Q: What does LDA give for NbLi2PO6 (R3)?
A: The theoretical Eg^dir is 3.577 eV.

In the lab, unstrained SiO2 (phase not stated) shows a band gap of 9.0 eV (indirect).
Q: What does PBEsol give for SiO2 (I-4m2) (biaxially strained by +0.75% in the (100) plane)?
A: The theoretical E_gap is 5.74 eV.

Task: estimate the PBE result for Nb2MoN3 (P-6m2) (+3% uniaxial strain along [1-100], other dimensions held).
Answer: electronic density of states near the Fermi level (within about 0.4 eV) 0.390 states/eV per atom

In the lab, In2Pt (Fm-3m) shows a = 6.35 Å (C1 (fluorite or antifluorite type)) and a density of 10.94 g/cm³ (damiaoite, given as specific gravity).
Task: estimate the PBEsol result for fluorite-type In2Pt.
Answer: lattice parameter along the a axis 6.373 Å, crystal density 10.90 g/cm3, mean nearest-neighbour (NN) spacing 2.760 Å, minimum first-shell coordination distance d_min of In 2.760 Å and longest In–neighbour distance in the first coordination sphere 2.760 Å

In the lab, Se (hexagonal (grey, metallic), P3121) at ambient pressure shows a band gap of 1.79 eV (300 K).
Q: What does PBE give for simple cubic Se (external pressure of 4 GPa)?
A: The theoretical E_gap is 0.00 eV.

Task: estimate the LDA result for Ga2PAs (P-4m2).
Answer: bulk modulus B0 82 GPa

Q: What does r2SCAN give for TaSi2C3 (P3m1)?
A: The electronic density of states near the Fermi level (within about 0.2 eV) is 0.291 states/eV per atom.

Q: What does PBE+U give for CsCrF5 (Pmc21)?
A: The lattice parameter along the a axis is 5.710 Å, the lattice parameter b is 8.161 Å and the unit-cell edge length c is 11.17 Å.

Task: estimate the vdW-DF-C09 result for Ti2Ta5C6Si (R3m).
Answer: electronic density of states near the Fermi level (within about 0.4 eV) 0.404 states/eV per atom

Q: What does HSE06@PBE give for LaAgO2 (P63/mmc)?
A: The theoretical Eg^dir is 4.572 eV.

Experimentally, YScO3 (phase not stated) has a band gap of 5.8 eV (film, co-sputtered on Ge).
Task: estimate the PBE0 result for YScO3 (R-3).
Answer: theoretical E_gap 6.97 eV

Q: What does PBEsol give for Hf2ScAuO6 (Pmm2)?
A: The E_f is -2.76 eV per atom.